First-principles data

compound, symmetry, theory, density of states N(E) averaged over approximately E_F ± 0.2 eV [states/eV per atom], average electron speed at the Fermi level [10⁵ m/s]
CdSiN2, R-3m, LDA, 0.205, 2.391